Computed values

| Formula | Space group | Method | Remark | Average volume per atom [Å3/atom] |
|---|---|---|---|---|
| GeSi2C2Sn | Imm2 | MACE-MPA-0 (machine-learned potential) | doubtful: it relaxed to a cell whose proportions differ from the given one's by over 8% | 15.3 |